Computed values

Mg2CdSc6In3 in C2/m (-1.2% biaxial strain in the (100) plane) was studied in DFT-r2SCAN, where its a-axis lattice constant equals 10.75 Å, its b equals 6.409 Å, its unit-cell edge length c equals 7.675 Å, its density ρ equals 4.880 g/cm3, its average nearest-neighbor distance equals 3.093 Å and its shortest Cd nearest-neighbour distance equals 3.074 Å.

tetragonal MgZn$_2$O$_3$ in I4/mmm, tetragonal ((001)-plane biaxial strain: +0.8%) was studied in DFT-r2SCAN, where its a-axis lattice constant equals 3.032 Å, its unit-cell edge length c equals 12.65 Å, its density ρ equals 5.798 g/cm3, its average nearest-neighbor distance equals 2.103 Å, its shortest Zn nearest-neighbour distance equals 2.116 Å and its longest center-to-vertex distance in the Zn coordination polyhedron equals 2.144 Å.

Cd3ZnSe2Te2 in R3m was studied in DFT-r2SCAN, where its a-axis lattice constant equals 4.406 Å, its unit-cell edge length c equals 43.27 Å, its density ρ equals 5.585 g/cm3 and its average nearest-neighbor distance equals 2.657 Å.

Within DFT-r2SCAN, tetragonal NbAgGa$_2$ in P4/mmm, tetragonal is found to have an a-axis lattice constant of 4.136 Å, a unit-cell edge length c of 3.780 Å, a density ρ of 8.738 g/cm3 and an average nearest-neighbor distance of 2.801 Å.